Ba2SiTeS3 [Pnma]
functional: HSEsol
volume: 28 Å³/atom

Tb2SnS5 [Pbam, No. 55]
functional: DFT-PBE
energy of formation: -1.4 eV/atom

FeRhSbO6 [P42nm, No. 102]
functional: r2SCAN+U
net moment: 0.0 μB/atom

PtGeI6 [R3]
functional: rev-vdW-DF2
density: 6.04 g/cm³
energy above competing phases: 3 meV/atom

Tl2ZnCl4 [I-42m, No. 121]
functional: r2SCAN, harmonic
lowest optical phonon at Γ (negative if imaginary) by r2SCAN: 10 cm⁻¹
highest phonon at Γ without the LO shift by r2SCAN: 272 cm⁻¹
lowest phonon among the waves that double the cell (negative if imaginary) by r2SCAN: -13 cm⁻¹
most imaginary phonon (negative, or 0 if there is none) by r2SCAN: -13 cm⁻¹
top of the phonon spectrum by r2SCAN: 289 cm⁻¹

rynersonite (CaTa2O6)
functional: DFT (r2SCAN)
density: 7.41 g/cm³
energy above competing phases: -29 meV/atom
cohesive energy: 7.18 eV/atom

Li3Cu2Cr5Se10 [R3m]
functional: r2SCAN+rVV10
remark: the magnetic order is undecided
net moment: 0.8 μB/atom

Zr2MnCo4Sn [I41/amd, No. 141]
functional: DFT-PBE
energy of formation: -0.3 eV/atom

Tl2O3 [C2/m, No. 12]
functional: DFT (r2SCAN)
calculated band gap: 0.0 eV
measured: Tl2O3 (Ia-3): band gap 1.4 eV (degenerate n-type)

Ni3In [Pm-3m]
functional: DFT-PBEsol
net moment: 0.2 μB/atom

Rh3B2 [P63/mmc, No. 194]
functional: DFT (r2SCAN)
energy of formation: -0.4 eV/atom

NpCoB4 [Pbam]
functional: DFT (r2SCAN)
remark: the magnetic order is undecided
largest atomic moment: 2.93 μB
magnetisation: 0.88 T
size of the spin polarisation at Fermi level: 1 %

TbNiH3 [Cmcm, No. 63]
functional: DFT-PBE
shear modulus: 52 GPa
Young's modulus: 132 GPa

HgTh2N2S2 [C2/m]
functional: r2SCAN+rVV10
bulk modulus: 83 GPa

thortveitite-type Mn2P2O7 [C2/m, No. 12]
functional: r2SCAN+U
energy of formation: -2.5 eV/atom

Pb6Cr2O9 [R32, No. 155]
functional: DFT (r2SCAN)
largest atomic moment: 2.16 μB
magnetisation: 0.00 T
lead of parallel spins over the best other order: -317 meV per magnetic atom

RbNaMoO4 [P3, No. 143]
functional: r2SCANh
net moment: 0.0 μB/atom

ordered Cs0.75Li0.25Sn [P21, No. 4]
functional: DFT (r2SCAN)
energy of formation: -0.4 eV/atom

Li2ZnO2 [I212121, No. 24]
functional: DFT (r2SCAN)
density: 3.78 g/cm³
cohesive energy: 3.88 eV/atom

CdClF [Imma, No. 74]
functional: AFQMC on cohesion (against r2SCAN)
correction by AFQMC to the cohesive energy: 0.00 eV per atom

Fe4O5 [Cmcm, No. 63]
functional: hybrid DFT (HSE06)
mean altermagnetic splitting in HSE06: 0.000 eV

MnCo2B [Fm-3m, No. 225]
functional: DFT-PBE
energy of formation: 0.1 eV/atom

Li3Ag2F12 [Cmm2, No. 35]
functional: DFT (r2SCAN)
energy of formation: -1.7 eV/atom

TlAg5Te3 [P21/m, No. 11]
functional: DFT-PBE
volume: 25 Å³/atom